First-principles data

[DFT-r2SCAN] a-SiO2/largely crystalline HfO2 with a layer of (Ag,Ba)Ox, Ag:Ba = 50:50 (remark: a learned potential made the glass): ΔVt = -1.157 V, thickness added by the inserted layer = 2.486 angstrom, energy relative to the crystalline oxide, normalised per cation = -0.775 eV
[DFT-r2SCAN] a-SiO2/largely crystalline HfO2 with a layer of (Tb,P)Ox, Tb:P = 75:25 (remark: a learned potential made the glass): ΔVt = -0.314 V, thickness added by the inserted layer = 2.871 angstrom, energy relative to the crystalline oxide, normalised per cation = -0.398 eV
[DFT-r2SCAN] a-SiO2/largely crystalline HfO2 with a layer of (Lu,Y)Ox, Lu:Y = 50:50 (remark: a learned potential made the glass): ΔVt = -0.373 V, thickness added by the inserted layer = 2.510 angstrom, energy relative to the crystalline oxide, normalised per cation = 0.069 eV
[DFT-r2SCAN] a-SiO2/largely crystalline HfO2 with a layer of (Li,Pr)Ox, Li:Pr = 75:25 (remark: a learned potential made the glass): ΔVt = -0.906 V, thickness added by the inserted layer = 1.416 angstrom, energy relative to the crystalline oxide, normalised per cation = -0.600 eV
[DFT-r2SCAN] amorphous SiO2/largely crystalline HfO2 with an oxide layer of 50% Mg and 50% Sc (remark: a learned potential made the glass): ΔVt = -0.277 V, thickness added by the inserted layer = 1.809 angstrom, energy relative to the crystalline oxide, normalised per cation = 0.135 eV
[DFT-r2SCAN] a-SiO2/largely crystalline HfO2 with a layer of (V,Mg)Ox, V:Mg = 75:25 (remark: a learned potential made the glass): ΔVt = -0.154 V, thickness added by the inserted layer = 3.091 angstrom, energy relative to the crystalline oxide, normalised per cation = -0.192 eV
[DFT-r2SCAN] amorphous SiO2/largely crystalline HfO2 stack with an Be–V oxide layer (50% Be, 50% V) at a total cation areal density of 10.9×10¹⁴ cm⁻² (remark: a learned potential made the glass; this method failed its lab check): ΔVt = -0.042 V, thickness added by the inserted layer = 3.527 angstrom, energy relative to the crystalline oxide, normalised per cation = 0.162 eV
[DFT-r2SCAN] a-SiO2/largely crystalline HfO2 with a layer of (Ta,Y)Ox, Ta:Y = 50:50 (remark: a learned potential made the glass): ΔVt = -0.255 V, thickness added by the inserted layer = 2.939 angstrom, energy relative to the crystalline oxide, normalised per cation = -0.049 eV
[DFT-r2SCAN] a-SiO2/largely crystalline HfO2 with a layer of (Sr,Ti)Ox, Sr:Ti = 75:25 (remark: a learned potential made the glass): ΔVt = -0.927 V, thickness added by the inserted layer = 2.456 angstrom, energy relative to the crystalline oxide, normalised per cation = -0.981 eV
[DFT-r2SCAN] amorphous SiO2/largely crystalline HfO2 with an oxide layer of 75% Ce and 25% Al (remark: a learned potential made the glass): ΔVt = -0.369 V, thickness added by the inserted layer = 2.756 angstrom, energy relative to the crystalline oxide, normalised per cation = 0.501 eV
[DFT-r2SCAN] a-SiO2/largely crystalline HfO2 with a layer of (Al,B)Ox, Al:B = 75:25 (remark: a learned potential made the glass): ΔVt = 0.130 V, thickness added by the inserted layer = 1.997 angstrom, energy relative to the crystalline oxide, normalised per cation = 0.375 eV
[DFT-r2SCAN] amorphous SiO2/largely crystalline HfO2 stack with an V–Y oxide layer (50% V, 50% Y) at a total cation areal density of 3.6×10¹⁴ cm⁻² (remark: a learned potential made the glass; this method failed its lab check): ΔVt = -0.202 V, thickness added by the inserted layer = 1.559 angstrom, energy relative to the crystalline oxide, normalised per cation = -0.213 eV
[DFT-r2SCAN] a-SiO2/largely crystalline HfO2 with a layer of (Ag,Ge)Ox, Ag:Ge = 50:50 (remark: a learned potential made the glass): ΔVt = -0.768 V, thickness added by the inserted layer = 2.329 angstrom, energy relative to the crystalline oxide, normalised per cation = 0.107 eV
[DFT-r2SCAN] amorphous SiO2/largely crystalline HfO2 with an oxide layer of 75% Al and 25% Eu (remark: a learned potential made the glass): ΔVt = 0.061 V, thickness added by the inserted layer = 2.113 angstrom, energy relative to the crystalline oxide, normalised per cation = 0.254 eV
[DFT-r2SCAN] a-SiO2/largely crystalline HfO2 with a layer of (Ho,Gd)Ox, Ho:Gd = 75:25 (remark: a learned potential made the glass): ΔVt = -0.245 V, thickness added by the inserted layer = 2.518 angstrom, energy relative to the crystalline oxide, normalised per cation = -0.081 eV
[DFT-r2SCAN] amorphous SiO2/largely crystalline HfO2 with an oxide layer of B (remark: a learned potential made the glass): ΔVt = -0.070 V, thickness added by the inserted layer = 2.224 angstrom, energy relative to the crystalline oxide, normalised per cation = 0.133 eV